First-principles data

| formula | space group | case | theory | remark | result |
|---|---|---|---|---|---|
| AlB2Ga2P5 | R3m | ordered R3m structure with 36% unlike-atom pairs | PET-OMAD-S (machine-learned potential) | - | mean atomic volume 17 Å3/atom |
| orthorhombic bismuth(III) selenide | Pnma | [010]–[001] shear strain: +0.75% | r2SCAN | - | average distance from each atom to its closest neighbor 2.768 Å; minimum distance from Se to its nearest neighbors 2.714 Å; longest Se–neighbour distance in the first coordination sphere 3.227 Å |
| Ge2PtTi | Pmc2_1 | under uniaxial strain of -3% in the [010] direction | r2SCAN | - | mean density of states in a window of roughly ±0.2 eV centred on EF 0.495 states/eV per atom |
| Nb2Ti3V4 | P-3m1 | +1% biaxial strain in the (0001) plane | r2SCAN | - | cell length a 4.715 Å; c 7.356 Å; ρ_calc 6.251 g/cc; average distance from each atom to its closest neighbor 2.341 Å; minimum distance from V to its nearest neighbors 2.130 Å; longest V–neighbour distance in the first coordination sphere 2.848 Å |
| Cd2Hg2MgSe5 | I-4m2 | -0.8% (001) biaxial strain | r2SCAN | - | energy difference ΔE with respect to the unstrained lattice 0.518 meV per atom; avg. in-plane stress (+ = tension) -0.328 GPa |
| W5Si3 | I4/mcm | +1.6% biaxial strain in the (110) plane | r2SCAN+SOC | - | mean density of states in a window of roughly ±0.4 eV centred on EF 0.563 states/eV per atom |
| gold | Fm-3m | -1.5% (111) biaxial strain | PBEsol | doubtful | energy difference ΔE with respect to the unstrained lattice 3.872 meV per atom |
| B2Ni3Sc | P6/mmm | - | r2SCAN | - | mean density of states in a window of roughly ±0.2 eV centred on EF 0.602 states/eV per atom |